First-principles data

## V3W3Ge2 (vanadium tungsten germanide) in #155, (10-10) face, film 7.9 angstroms in thickness
r2SCAN results
N(E) within ~0.2 eV of EF: 0.701 states/eV per atom

## FeCo4Ge, (100) film, about 15 Å thick (on the ordered crystal's own axes), with Pt for the outermost Co
PBEsol results
N(E) within ~0.2 eV of EF: 1.007 states/eV per atom
spin polarization near EF: -47.02 %
largest local magnetic moment (spin contribution): 2.611 μB